formula  system  method  remark  result
gas-phase protolysis Rh(hfac)(CO)2 + (CH3)3CNH2 → Rh((CH3)3CNH)(CO)2 + Hhfac  Hhfac: hexafluoroacetylacetone (enol), hfac: hexafluoroacetylacetonate  ωB97M-V//ωB97X-D3(BJ)  this method missed its lab check on transition metals' reaction enthalpies  reaction enthalpy at 298 K 160.9 kJ/mol; Gibbs energy of reaction at 100 °C and 1 bar 150.3 kJ/mol; Gibbs energy of reaction at 200 °C and 1 bar 147.8 kJ/mol; Gibbs energy of reaction at 300 °C and 1 bar 145.4 kJ/mol; Gibbs energy of reaction at 400 °C and 1 bar 143.0 kJ/mol
vapor-phase conversion of IrCl3 into Ir(SiH3)2Cl3 via Si2H6 oxidative addition  -  PBE0-D3(BJ)//ωB97X-D3(BJ)  the same calculation in ωB97M-V missed its lab check on transition metals' reaction enthalpies; a species has a lower, rearranged form; strong spin-orbit coupling is left out  reaction enthalpy at 298 K -165.3 kJ/mol
the gas-phase protolysis NbCp(CO)4 + CH3OH → Nb(CH3O)(CO)4 + CpH  -  r2SCAN-D4//ωB97X-D3(BJ)  the same calculation in ωB97M-V missed its lab check on transition metals' reaction enthalpies  reaction enthalpy at 298 K 111.6 kJ/mol
gas-phase ligand exchange between CuCl and Ga(CH3)3 to form Cu(CH3) and Ga(CH3)2Cl  -  CCSD(T)//ωB97X-D3(BJ)  not checked against measurements  reaction enthalpy at 298 K -7.2 kJ/mol
Sc(N(CH3)2)3 + H → Sc(CH3NCH2)(N(CH3)2)2 + H2 in the gas phase  -  ωB97M-V//ωB97X-D3(BJ)  this method missed its lab check on transition metals' reaction enthalpies  reaction enthalpy at 298 K -91.7 kJ/mol; Gibbs energy of reaction at 100 °C and 1 bar -102.9 kJ/mol; Gibbs energy of reaction at 200 °C and 1 bar -106.1 kJ/mol; Gibbs energy of reaction at 300 °C and 1 bar -109.4 kJ/mol; Gibbs energy of reaction at 400 °C and 1 bar -112.7 kJ/mol
vapor-phase conversion of Rh(CH2CHCH2)(CO)2 into RhH(CH2CHCH2)(SiH3)(CO)2 via SiH4 oxidative addition  -  ωB97M-V//ωB97X-D3(BJ)  this method missed its lab check on transition metals' reaction enthalpies  reaction enthalpy at 298 K -18.3 kJ/mol; Gibbs energy of reaction at 100 °C and 1 bar 34.9 kJ/mol; Gibbs energy of reaction at 200 °C and 1 bar 49.4 kJ/mol; Gibbs energy of reaction at 300 °C and 1 bar 63.6 kJ/mol; Gibbs energy of reaction at 400 °C and 1 bar 77.7 kJ/mol
gas-phase ligand exchange between ZnCl2 and SiH2I2 to form ZnClI and SiH2ClI  -  CCSD(T)//ωB97X-D3(BJ)  not checked against measurements  reaction enthalpy at 298 K -34.3 kJ/mol
the gas-phase ligand exchange Rh(Me-amd)(CO)2 + Si2H6 → RhH(CO)2 + CH3NC(CH3)N(CH3)SiH2SiH3  Me-amd: N,N'-dimethylacetamidinate  r2SCAN-D4//ωB97X-D3(BJ)  not checked against measurements  reaction enthalpy at 298 K 95.6 kJ/mol